Simulation summary

With r2SCAN meta-GGA, we obtain for NH4Li2Be2F7 (Pnma) a heat of formation of -2.48 eV atom⁻¹.
With r2SCAN meta-GGA, we obtain for pseudo-scheelite cesium perrhenate a heat of formation of -2.06 eV atom⁻¹. In experiments on it, the formation enthalpy is -1076 kJ/mol (298 K).
Calculations on Cs2CaBr3Cl (Immm) with r2SCAN+rVV10 yield a heat of formation of -2.30 eV atom⁻¹.
With r2SCAN+rVV10, we obtain for C5H6O6U (P2_1/c) a ratio of bulk modulus to shear modulus of 2.11, a longitudinal wave velocity of 3.10 km s⁻¹, a transverse speed of sound of 1.67 km s⁻¹, a mean sound speed of 1.87 km s⁻¹, a θ_D of 254 K and an amorphous limit of the lattice thermal conductivity of 0.75 W/(m K).